First-principles data

DFT-r2SCAN predicts that LiMgTi2TaC2O3 (R3m) has a calculated density of 6.32 g cm⁻³, an energy relative to competing phases of 53 meV/atom, a cohesive energy Ec of 6.49 eV per atom and a N(EF) of 0.15 per eV per atom.
r2SCAN+U predicts that Tl5V3O12 (C2/c) has a calculated density of 7.13 g cm⁻³ and an energy relative to competing phases of -7 meV/atom.
DFT-r2SCAN gives LuVSe2 (R-3m) a calculated density of 7.82 g cm⁻³, an energy relative to competing phases of 248 meV/atom, a cohesive energy Ec of 4.84 eV per atom and a N(EF) of 0.64 per eV per atom.
DFT-r2SCAN gives Rb2K2CuCdSnAs (Pmma) a calculated density of 3.63 g cm⁻³ and a cohesive energy Ec of 2.10 eV per atom.
r2SCAN+rVV10 gives MgCdZn2Te4 (Cm) a calculated density of 5.18 g cm⁻³, an energy relative to competing phases of 22 meV/atom and a cohesive energy Ec of 2.68 eV per atom.
vdW-DF-cx predicts that rhenium sulfide selenide (ReSeS) (C2/c) has a calculated density of 8.38 g cm⁻³ and an energy relative to competing phases of 30 meV/atom.
DFT-r2SCAN predicts that Fe8OsBe6Si9 (Cmmm) has a calculated density of 6.56 g cm⁻³, an energy relative to competing phases of 58 meV/atom, a cohesive energy Ec of 4.84 eV per atom and a N(EF) of 0.07 per eV per atom.
DFT-r2SCAN predicts that ZnSn2Cl6 (P1) has a calculated density of 3.14 g cm⁻³, an energy relative to competing phases of 39 meV/atom and a cohesive energy Ec of 2.94 eV per atom.
r2SCAN+U gives SrCeV2O8 (I-4) (no spin) a calculated density of 4.95 g cm⁻³.
r2SCAN+U gives bismuth pyrotitanate (Bi2Ti2O7) (P41212) a calculated density of 7.34 g cm⁻³.
DFT-r2SCAN gives Pd4Be7Si (R-3m) a calculated density of 6.90 g cm⁻³, a cohesive energy Ec of 4.38 eV per atom and a N(EF) of 0.245 per eV per atom.
DFT-r2SCAN gives MnSiP5 (Cm) a calculated density of 3.74 g cm⁻³, an energy relative to competing phases of 32 meV/atom and a cohesive energy Ec of 3.81 eV per atom.
DFT (LDA) predicts that PdBeSi (P4/nmm) has a calculated density of 6.48 g cm⁻³, an energy relative to competing phases of 192 meV/atom and a N(EF) of 0.31 per eV per atom.
DFT-PBEsol gives K2PdO2 (Immm) a calculated density of 4.53 g cm⁻³ and an energy relative to competing phases of -49 meV/atom. Experimentally, it has a density of 4.436 g/cm³ (X-ray density, X-ray diffraction).
r2SCAN+U predicts that Cu2HfO3 (P63/mcm) has a calculated density of 7.37 g cm⁻³ and an energy relative to competing phases of 125 meV/atom.
DFT-r2SCAN gives K4Pr2Se2S5 (P2) a calculated density of 3.32 g cm⁻³ and an energy relative to competing phases of 34 meV/atom.
DFT-r2SCAN gives Th4CN3 (Pm-3m) a calculated density of 11.43 g cm⁻³, an energy relative to competing phases of 7 meV/atom, a cohesive energy Ec of 7.13 eV per atom and a N(EF) of 0.39 per eV per atom.
r2SCAN+U predicts that LuCuO2 (R-3m) has a calculated density of 7.74 g cm⁻³ and an energy relative to competing phases of 24 meV/atom.
DFT-r2SCAN predicts that Ba2SrAg3Cu3Si3Te12 (P1) has a calculated density of 5.47 g cm⁻³, an energy relative to competing phases of 25 meV/atom and a cohesive energy Ec of 3.42 eV per atom.
DFT-r2SCAN gives Cu2CdGeSe2S2 (C2) a calculated density of 5.19 g cm⁻³, an energy relative to competing phases of 12 meV/atom and a cohesive energy Ec of 3.43 eV per atom.
r2SCAN+rVV10 predicts that SnSb5Te4 (I4/mmm) has a calculated density of 6.74 g cm⁻³, an energy relative to competing phases of 126 meV/atom, a cohesive energy Ec of 2.74 eV per atom and a N(EF) of 0.55 per eV per atom.
DFT-r2SCAN predicts that Zr5Pb3 (P63/mcm) has a calculated density of 9.47 g cm⁻³, a cohesive energy Ec of 4.99 eV per atom and a N(EF) of 0.55 per eV per atom.
r2SCAN+U gives monoclinic nickel(II) tungstate a calculated density of 7.91 g cm⁻³ and an energy relative to competing phases of -62 meV/atom.
r2SCAN+rVV10 gives Mo2SiSe2S4 (P-3m1) a calculated density of 4.93 g cm⁻³, a cohesive energy Ec of 4.63 eV per atom and a N(EF) of 0.034 per eV per atom.